Calculated properties

## La₅Al₁₁ [Imm2]
r2SCAN results
average volume per atom: 25.6 Å3/atom

## MoSe [P2₁/m]
r2SCAN+rVV10 results
density: 7.52 g cm⁻³
decomposition energy (negative if stable): 95 meV atom⁻¹
E_coh per atom: 4.82 eV per atom
density of states at the Fermi level: 0.22 per eV per atom

## GaZr₂MoN₅ [P1], spin-unpolarized
r2SCAN results
calculated band gap: 0.31 eV

## BiGeRuO₇ [P1]
r2SCAN+rVV10 results
formation energy: -1.31 eV per atom

## MnFeGe₂ [Amm2]
r2SCAN results
average volume per atom: 15.5 Å3/atom

## BaC₃P₃O₉NH₁₀ [P-1], (1 1 0) slab
r2SCAN results
E_vac − E_VBM: 6.56 eV

## YCrS3 [R3c]
HSE06 results
calculated E_g (direct): 1.48 eV

## Na₂Ba₅Sr₁₀Si₃₂ [P1]
r2SCAN results
average volume per atom: 26.8 Å3/atom

## IrZn₄C₃ [P1]
r2SCAN results
density: 8.02 g cm⁻³
decomposition energy (negative if stable): 60 meV atom⁻¹
E_coh per atom: 4.58 eV per atom
density of states at the Fermi level: 0.21 per eV per atom

## Y₄ZrSi [Cmcm]
r2SCAN results
density: 4.61 g cm⁻³
decomposition energy (negative if stable): 134 meV atom⁻¹
E_coh per atom: 4.72 eV per atom
density of states at the Fermi level: 0.76 per eV per atom

## La₂GdScRuI₅ [P1]
r2SCAN results
formation energy: -1.29 eV per atom

## Ni₂Pd₄Cu₃ [C2/m]
r2SCAN results
G: 56 GPa
modulus of elasticity in tension: 153 GPa

## TlSbTe₂ (thallium antimony ditelluride) [R-3m], start: HSE06
G0W0@HSE06 with spin-orbit coupling results
class margin from G₀W₀ quasiparticle energies: 0.27 eV

## Cd5Se4S [P3m1]
DD-RSH-CAM with spin-orbit coupling results
calculated difference between the lowest direct and fundamental band gaps (E_dir − E_g) in DD-RSH-CAM: 0.00 eV

## LaMnN₂ [C2]
r2SCAN results
total magnetic moment per atom: 0.00 μB/atom

## Sb2Si2Te15 [P-31m], no spin
r2SCAN+rVV10 results
formation energy: -0.03 eV per atom

## Ti₂OsO₆ [P2₁/c]
r2SCAN+U results
density: 6.72 g cm⁻³
decomposition energy (negative if stable): 32 meV atom⁻¹

## Mo₆Co₅Si₇ [Cmcm]
r2SCAN results
total magnetic moment per atom: 0.00 μB/atom

## KLaNiN₂ [P2/m]
r2SCAN results
remark: the magnetic order is undecided
total magnetic moment per atom: 0.01 μB/atom

## Fe₃H [I-4m2]
r2SCAN results
total magnetic moment per atom: 1.94 μB/atom

## Sr₅GeAs₂ [I4/mmm]
r2SCAN results
formation energy: -0.78 eV per atom

## Li₅Ni₄N₄ [P-6m2]
PBEsol+DMFT at 600 K with a fixed double counting results
magnetic-ion character at the poorer band edge in DMFT, set to 0 if gapless or if a wide band determines the gap: 0.00 %

## CuFe₂O₂F₄ [P4₂/mnm], (1 1 1) slab
r2SCAN+rVV10 results
specific surface energy: 1.02 J/m2

## Zr₂FePt [Pmma]
r2SCAN results
G: 41 GPa
modulus of elasticity in tension: 112 GPa

## Na₆Ta₃Cl₁₃ [Fm-3m]
r2SCAN results
average volume per atom: 26.7 Å3/atom

## Ta₂SbO₇ [R-3]
r2SCAN+rVV10 results
calculated band gap: 0.00 eV

## YNb₃O₆ [R32]
HSE06 results
calculated band gap: 2.08 eV

## MnRuSi [P-62m]
r2SCAN results
formation energy: -0.56 eV per atom

## Ga3CrTe6 [C2/m]
r2SCAN+rVV10 results
formation energy: -0.39 eV per atom

## BeMnS2 [R3m]
r2SCAN results
G: 34 GPa
modulus of elasticity in tension: 88 GPa

## AlGe [P-1]
r2SCAN results
formation energy: 0.03 eV per atom

## Hf₃O₅ [P2₁]
PET-OMat, harmonic, on a structure that the potential relaxed and DFT didn't results
frequency of the softest zone-centre optic mode with a machine-learning interatomic potential (negative when imaginary): 25 cm-1
ML-potential frequency of the top Gamma-point phonon excluding the LO shift: 749 cm-1
lowest phonon frequency at cell-doubling wavevectors from a machine-learning potential (negative if imaginary): 12 cm-1
wavenumber of the largest imaginary mode from a machine-learned force field (written as negative, 0 if absent): 0 cm-1
upper limit of the phonon spectrum predicted by an ML potential: 776 cm-1
average phonon frequency from a machine-learning interatomic potential: 336 cm-1